Computed values

Within HISS, In3B3P5As [P3m1] (remark: doubtful: the average over energy may be far from the value at the Fermi level itself, and can even change the other way) is found to have a density of states within about 0.4 eV of the Fermi level of 0.015 states/eV per atom.

BaGeO3 (barium metagermanate) [P212121, orthorhombic] was studied in rigid-ion Morse (force field), where its volume equals 17.6 Å³ per atom.

A neutral Rh-site vacancy (site 1 of 2) in Al5 Pt1 Rh4 [P4/mmm, tetragonal] (40-atom cell, chemical potentials of the pure elements) was studied in BLYP (remark: doubtful: it includes the strain energy of another functional's geometry), where its defect formation energy equals 1.35 eV.

A (100)-oriented film of Nb1 Rh5 (thickness ≈ 8 Å, Hf substituted for the outermost Nb) was studied in PBEsol, where its work function equals 4.70 eV.

the Mo1 N2 Ti3(100) surface [C2/m, monoclinic] (slab thickness = 8.5 Å) was studied in HSE06, where its density of states within about 0.2 eV of the Fermi level equals 0.348 states/eV per atom.

Within HSE03, the O2 Sn1 V1(11-20) surface [R-3m, rhombohedral] (slab thickness = 9.1 Å) is found to have a largest spin moment on one atom of 1.960 μB.

Cu4 Sn1 [P4/nbm, tetragonal] was studied in WC (remark: doubtful: it includes the strain energy of another functional's geometry), where its energy of formation equals 0.11 eV per atom.

Within r²SCAN+rVV10, the (110) surface of Hf2ZrCoCu2Al3 [Amm2] (7.5 Å film) is found to have a density of states within about 0.2 eV of the Fermi level of 0.833 states/eV per atom.